* amorphous InGaZnO4, O atom (bonded to 2 In, 1 Ga and 1 Zn; 3.34 Å from the defect) at an O vacancy (charge 0; the missing O was bonded to 1 In, 1 Ga and 1 Zn; nearest metals Ga at 1.8 Å, In at 2.1 Å, Zn at 2.4 Å, Ga at 2.8 Å and Ga at 3.2 Å): HSE06 on r2SCAN geometries (remark: such values missed their lab check; a learned potential made the glass; it may ionize in a larger cell) quadrupole coupling C_Q of ¹⁷O -2.05 MHz
* outward diffusion of N at the Al-terminated θ-CuAl2(001) surface, the most weakly bound atom of an adsorbed layer of 9.6 N atoms/nm² (7 per cell), with the others left on the surface, from its most stable site up to 2.15 Å deep to that on the surface: rev-vdW-DF2 + harmonic transition-state theory (remark: not checked against measurements; the layer reconstructs the surface, and other reconstructions may be lower; a whole plane shifted sideways, so it may depend on the slab's size; metastable, as a structure with another adatom moved lies lower; a lower route may have been missed) log10 of the rate constant in s⁻¹ (200 °C) 2.5, log10 of the rate constant in s⁻¹ (300 °C) 4.4, log10 of the rate constant in s⁻¹ (400 °C) 5.7